First-principles data

Calculations on holes in Cs2Al2O(PO4)2 in P-1 with HSE06 with spin–orbit coupling (remark: The holes are so heavy that they may hop rather than move in bands, which the calculation assumes) yield a S (600 K, doping 1e+18 cm⁻³) of 814 μV K⁻¹, a S (600 K, doping 1e+19 cm⁻³) of 615 μV K⁻¹, a S (600 K, doping 1e+20 cm⁻³) of 417 μV K⁻¹ and a S (600 K, doping 1e+21 cm⁻³) of 219 μV K⁻¹.
With r2SCAN with spin–orbit coupling, we obtain for electrons in K2SrCr2O8 in R-3m a S (600 K, doping 1e+18 cm⁻³) of -802 μV K⁻¹, a S (600 K, doping 1e+19 cm⁻³) of -603 μV K⁻¹, a S (600 K, doping 1e+20 cm⁻³) of -405 μV K⁻¹ and a S (600 K, doping 1e+21 cm⁻³) of -207 μV K⁻¹.
With r2SCAN with spin–orbit coupling, we obtain for holes in the valence band of CaIn2O4 (calcium indium oxide) in Cmcm, no. 63 a S (600 K, doping 1e+18 cm⁻³) of 815 μV K⁻¹, a S (600 K, doping 1e+19 cm⁻³) of 617 μV K⁻¹, a S (600 K, doping 1e+20 cm⁻³) of 419 μV K⁻¹ and a S (600 K, doping 1e+21 cm⁻³) of 222 μV K⁻¹.
With HSE06 with spin–orbit coupling, we obtain for electrons in Ba2AlSbO6 in Fm-3m a S (600 K, doping 1e+18 cm⁻³) of -419 μV K⁻¹, a S (600 K, doping 1e+19 cm⁻³) of -227 μV K⁻¹ and a S (600 K, doping 1e+20 cm⁻³) of -78 μV K⁻¹.
With r2SCAN with spin–orbit coupling, we obtain for electrons in the conduction band of TiAsTe in Immm, no. 71 (remark: The undoped crystal's own electrons and holes change the coefficient by 10 μV/K or more up to 10²⁰ per cm³ at 300 K, up to 10²¹ at 600 K and up to 10²¹ at 900 K, and the second set's often at heavier doping and lower temperature too. Those values, of which some even have their sign reversed, hang on the overlap, and on giving electrons and holes the same relaxation time. r2SCAN can close a real gap. HSE06 gives these bands no gap) a S (600 K, doping 1e+18 cm⁻³) of -6 μV K⁻¹, a S (600 K, doping 1e+19 cm⁻³) of -7 μV K⁻¹, a S (600 K, doping 1e+20 cm⁻³) of -15 μV K⁻¹ and a S (600 K, doping 1e+21 cm⁻³) of -64 μV K⁻¹.
Calculations on holes in the valence band of HgGeSe in Pmn21, no. 31 with HSE06 with spin–orbit coupling yield a S (600 K, doping 1e+18 cm⁻³) of 137 μV K⁻¹, a S (600 K, doping 1e+19 cm⁻³) of 407 μV K⁻¹, a S (600 K, doping 1e+20 cm⁻³) of 230 μV K⁻¹ and a S (600 K, doping 1e+21 cm⁻³) of 83 μV K⁻¹.
With HSE06 with spin–orbit coupling, we obtain for holes in HfCoP in Pnma a S (600 K, doping 1e+18 cm⁻³) of -35 μV K⁻¹, a S (600 K, doping 1e+19 cm⁻³) of -34 μV K⁻¹, a S (600 K, doping 1e+20 cm⁻³) of -22 μV K⁻¹ and a S (600 K, doping 1e+21 cm⁻³) of 64 μV K⁻¹.
With HSE06 with spin–orbit coupling, we obtain for holes in the valence band of Zn3BeSe4 in P-43m, no. 215 a S (600 K, doping 1e+18 cm⁻³) of 614 μV K⁻¹, a S (600 K, doping 1e+19 cm⁻³) of 417 μV K⁻¹, a S (600 K, doping 1e+20 cm⁻³) of 228 μV K⁻¹ and a S (600 K, doping 1e+21 cm⁻³) of 91 μV K⁻¹.
With HSE06 with spin–orbit coupling, we obtain for electrons in the conduction band of KBN2H6 in P21, no. 4 a S (600 K, doping 1e+18 cm⁻³) of -681 μV K⁻¹, a S (600 K, doping 1e+19 cm⁻³) of -483 μV K⁻¹, a S (600 K, doping 1e+20 cm⁻³) of -288 μV K⁻¹ and a S (600 K, doping 1e+21 cm⁻³) of -114 μV K⁻¹.
Calculations on holes in the valence band of SrAl2Se4 in Cccm, no. 66 with HSE06 with spin–orbit coupling yield a S (600 K, doping 1e+18 cm⁻³) of 693 μV K⁻¹, a S (600 K, doping 1e+19 cm⁻³) of 494 μV K⁻¹, a S (600 K, doping 1e+20 cm⁻³) of 298 μV K⁻¹ and a S (600 K, doping 1e+21 cm⁻³) of 113 μV K⁻¹.
With HSE06 with spin–orbit coupling, we obtain for electrons in Bi2Te3-type In2Te3 in R-3m a S (600 K, doping 1e+18 cm⁻³) of 10 μV K⁻¹, a S (600 K, doping 1e+19 cm⁻³) of 10 μV K⁻¹, a S (600 K, doping 1e+20 cm⁻³) of 9 μV K⁻¹ and a S (600 K, doping 1e+21 cm⁻³) of -10 μV K⁻¹.
With r2SCAN with spin–orbit coupling, we obtain for electrons in SrAg2Te2 in P-3m1 a S (600 K, doping 1e+18 cm⁻³) of -340 μV K⁻¹, a S (600 K, doping 1e+19 cm⁻³) of -160 μV K⁻¹ and a S (600 K, doping 1e+20 cm⁻³) of -57 μV K⁻¹.